First-principles data

| Compound | Space group | Method | ΔE_f [eV per atom] |
|---|---|---|---|
| AgNaSn₂I₆ | R3 | HSE06 | -0.73 |
| HfSn2GeO8 | Cmmm | r2SCAN | -2.28 |